Calculated properties

When double perovskite OsMgSr2O6 is calculated with DFT-r2SCAN, the magnetization M is 0.20 μ_B/atom.
When SnRhLa (space group #189) is calculated with DFT-r2SCAN, the volumetric mass density is 8.66 g cm⁻³, the formation energy ΔEcp relative to the most competing phases is -56 meV atom⁻¹, the cohesive energy of the solid is 5.15 eV atom⁻¹ and the Fermi-level density of states is 0.83 per eV per atom.
When AuGeTe (space group #31) is calculated with DFT (LDA), the shear modulus G is 13 GPa and the Young's modulus is 35 GPa.
When the (112) surface of ordered AlSb0.5P0.5 (space group #115) is calculated with DFT-r2SCAN, the ionization potential (IP) is 5.31 eV.
We ran r²SCAN, from the Fermi surface on W2Al3Ge (space group P1) and found that its ⟨ωp⟩ is 2.45 eV.
We ran DFT-r2SCAN on Ba5GeBr5 (space group #12) and found that its calculated Eg is 0.00 eV.
When Al3CrO6 (space group R3) is calculated with derived from Berry phases under strain for piezoelectricity (r²SCAN+U, with HSE06's ε∞), the piezoelectric sensing figure of merit of a clamped film is 3.3 GV/m.
When AgMnO2 (space group C2/m) is calculated with r²SCAN+U, the magnetization M is 0.00 μ_B/atom.
We ran r²SCAN+rVV10 on La2InTe (space group P4/mmm) and found that its formation enthalpy is -1.11 eV atom⁻¹.
We ran Boltzmann equation in the hybrid HSE06, with Ca's mass set to 87.6 on HfCa4O6 (space group #167) (temperature: 300, mass of: Ca, mass: 87.6) and found that its proportion of lattice thermal conductivity due to interband phonon tunnelling at 300 K (Boltzmann transport, HSE06, modified mass for one element) is 33.08 %, its relative contribution of four-phonon processes to the scattering of heat-carrying modes at 300 K, from the HSE06 Boltzmann transport equation with the atomic mass of one element modified is 14.1 %, its Λ50% of κL accumulation (300 K, BTE, HSE06, one element's mass changed) is 4.9 nm, its lattice thermal conductivity along the a axis at 300 K from the Boltzmann transport equation using HSE06, with the mass of one element altered is 1.51 W/m·K, its lattice thermal conductivity along the b axis at 300 K from the Boltzmann transport equation in HSE06 with the atomic mass of one element changed is 1.51 W/m·K and its HSE06 phonon thermal conductivity in the c direction at 300 K from the Boltzmann transport equation with the mass of one atomic species changed is 2.62 W/m·K.
When HfCs2S3 (space group #63) is calculated with Boltzmann equation in r²SCAN+rVV10, the fraction of the phonon thermal conductivity carried by interband tunneling at 300 K (r2SCAN BTE) is 15.34 %, the κL anisotropy (max/min) at 300 K from the r²SCAN phonon BTE is 2.77, the lowest directional κL at 300 K (r2SCAN, phonon BTE) is 0.45 W/m·K, the mean ratio of phonon line width to phonon frequency at 300 K (DFT-BTE, r2SCAN) is 5.56 % and the isotropically averaged lattice contribution to the thermal conductivity at 300 K (vdW-corrected r2SCAN) is 0.70 W/m·K.
We ran DFT-r2SCAN on monoclinic Nb6C5 (space group #12) and found that its logarithmic average phonon frequency ω_log in r2SCAN is 33.4 meV, its clean-limit London penetration depth (r2SCAN) is 66 nm, its clean-limit coherence length (r2SCAN) is 108 nm, its spread of SC gap Δ(k) over the FS, r2SCAN is 46 % and its λ⟨ω²⟩ (r2SCAN) is 1128 meV².
We ran r²SCAN+rVV10 on Zn3Rb2SiP4 (space group #72) (temperature: 300) and found that its lattice thermal conductivity along the most conductive direction at 300 K (BTE, r2SCAN) is 3.21 W/m·K, its direction-averaged phonon thermal conductivity of the isotopically pure crystal at 300 K from the Boltzmann transport equation with r2SCAN is 2.58 W/m·K, its τ_4ph⁻¹/τ_tot⁻¹ for heat-carrying modes (r2SCAN-BTE, T = 300 K) is 10.8 %, its phonon mean free path at which the normalized cumulative κL reaches 0.5 (BTE with r2SCAN, T = 300 K) is 30.0 nm, its κ_lat along the a axis at 300 K from the phonon Boltzmann equation in r2SCAN is 3.21 W/m·K and its κph(300 K) parallel to b from the Peierls–Boltzmann equation at the r²SCAN level is 2.89 W/m·K.
We ran r²SCAN+U on MnMg2F6 (space group #162) (remark: the magnetic order is undecided) and found that its max. atomic moment is 4.32 μ_B, its saturation magnetization is 0.00 T and its energy advantage of parallel spin alignment over the best alternative arrangement is 0.0 meV per magnetic atom.
When Sn2TiO6 (space group #136) is calculated with r²SCANh, the high-frequency dielectric constant ε∞ is 4.58, the lowest zone-centre optical mode frequency is 114 1/cm and the highest Γ-point phonon frequency including LO–TO splitting is 793 1/cm.
When V3K3O8 (space group #164) is calculated with HSE06, on the structure from r²SCAN, of the electrons alone, at long wavelengths, the linear birefringence is 0.083 and the n is 1.903.